[DFT-HSE06] Mg-Si co-doped wurtzite AlN with 25% Mg and 25% Si on the cation sites, stress-free, Al24Mg12Si12N48 SQS supercell, one configuration, monodomain (remark: not checked against measurements): elastic tensor component C11 = 359 GPa, elastic tensor component C12 = 130 GPa, elastic tensor component C13 = 107 GPa, elastic tensor component C33 = 335 GPa, elastic tensor component C44 = 111 GPa
[DFT-r2SCAN] polar orthorhombic HfO2 (space group 29) with a cation-site Ce fraction of 6.25%, one Hf30Ce2O64 quasi-random supercell as a single-domain (001) film, equibiaxial strain of -2%, Voigt axes set with 1 on the long axis and 3 on the polarization vector counted from the fluorite structure (remark: not checked against measurements): elastic tensor component C11 = 450 GPa, elastic tensor component C22 = 418 GPa, elastic tensor component C33 = 433 GPa, elastic tensor component C23 = 156 GPa, elastic tensor component C13 = 142 GPa, elastic tensor component C12 = 196 GPa
[DFT-HSE06] wurtzite AlN with Y on 25% of the cation sites, stress-free, one quasi-random Al36Y12N48 cell, single domain (remark: not checked against measurements): elastic tensor component C11 = 288 GPa, elastic tensor component C12 = 134 GPa, elastic tensor component C13 = 119 GPa, elastic tensor component C33 = 260 GPa, elastic tensor component C44 = 89 GPa
[DFT-HSE06] vacancy-compensated Gd-doped Pca2₁ Hf0.5Zr0.5O2, Gd on 6.25% of cation sites and vacancies on 1.56% of O sites, zero external stress, one Hf15Zr15Gd2O63 SQS supercell, one domain, index 1 for the long axis and 3 for the polar axis, pointing along P relative to fluorite (remark: not checked against measurements): elastic tensor component C11 = 344 GPa, elastic tensor component C22 = 390 GPa, elastic tensor component C33 = 388 GPa, elastic tensor component C23 = 127 GPa, elastic tensor component C13 = 103 GPa, elastic tensor component C12 = 135 GPa
[r2SCAN+rVV10] vacancy-compensated Sr-doped Pca2₁ ZrO2, Sr on 9.38% of cation sites and vacancies on 4.69% of O sites, zero external stress, one Zr29Sr3O61 SQS supercell, one domain, index 1 for the long axis and 3 for the polar axis, pointing along P relative to fluorite (remark: not checked against measurements): elastic tensor component C11 = 291 GPa, elastic tensor component C22 = 332 GPa, elastic tensor component C33 = 340 GPa, elastic tensor component C23 = 122 GPa, elastic tensor component C13 = 113 GPa, elastic tensor component C12 = 127 GPa
[DFT-PBEsol] vacancy-compensated Sc-doped Pca2₁ Hf0.5Zr0.5O2, Sc on 12.5% of cation sites and vacancies on 3.12% of O sites, zero external stress, one Hf14Zr14Sc4O62 SQS supercell, one domain, index 1 for the long axis and 3 for the polar axis, pointing along P relative to fluorite (remark: not checked against measurements): elastic tensor component C11 = 313 GPa, elastic tensor component C22 = 379 GPa, elastic tensor component C33 = 389 GPa, elastic tensor component C23 = 131 GPa, elastic tensor component C13 = 104 GPa, elastic tensor component C12 = 137 GPa
[DFT-PBEsol] w-ZnO:Mg with Mg at 66.7% of cation sites, (0001) film, -1% biaxial strain, one Mg32Zn16O48 SQS, single-domain (remark: not checked against measurements): elastic tensor component C11 = 197 GPa, elastic tensor component C12 = 112 GPa, elastic tensor component C13 = 98 GPa, elastic tensor component C33 = 181 GPa, elastic tensor component C44 = 44 GPa
[DFT-PBEsol] Ge-substituted wurtzite Al0.67Sc0.33N (cation-site fraction 6.25%) with compensating cation vacancies (cation-site fraction 2.08%), stress-free, Al28Sc16Ge3N48 SQS supercell, one configuration, monodomain (remark: not checked against measurements): elastic tensor component C11 = 278 GPa, elastic tensor component C12 = 138 GPa, elastic tensor component C13 = 120 GPa, elastic tensor component C33 = 179 GPa, elastic tensor component C44 = 90 GPa
[r2SCAN+rVV10] w-Al0.75Sc0.25N:B with B at 8.33% of cation sites, (0001) film, +2% biaxial strain, one Al32Sc12B4N48 SQS, single-domain (remark: not checked against measurements): elastic tensor component C11 = 283 GPa, elastic tensor component C12 = 124 GPa, elastic tensor component C13 = 118 GPa, elastic tensor component C33 = 198 GPa, elastic tensor component C44 = 113 GPa
[DFT-r2SCAN] wurtzite GaN with Sb on 4.17% of the cation sites, stress-free, one quasi-random Ga46Sb2N48 cell, single domain (remark: not checked against measurements): elastic tensor component C11 = 336 GPa, elastic tensor component C12 = 127 GPa, elastic tensor component C13 = 96 GPa, elastic tensor component C33 = 364 GPa, elastic tensor component C44 = 91 GPa
[DFT-r2SCAN] Be-Sn co-doped wurtzite AlN with 16.7% Be and 16.7% Sn on the cation sites, stress-free, Al32Be8Sn8N48 SQS supercell, one configuration, monodomain (remark: not checked against measurements): elastic tensor component C11 = 356 GPa, elastic tensor component C12 = 124 GPa, elastic tensor component C13 = 102 GPa, elastic tensor component C33 = 341 GPa, elastic tensor component C44 = 105 GPa
[DFT-r2SCAN] w-Al0.67Sc0.33N:B with B at 16.7% of cation sites, (0001) film, +1% biaxial strain, one Al24Sc16B8N48 SQS, single-domain (remark: not checked against measurements): elastic tensor component C11 = 265 GPa, elastic tensor component C12 = 133 GPa, elastic tensor component C13 = 116 GPa, elastic tensor component C33 = 187 GPa, elastic tensor component C44 = 99 GPa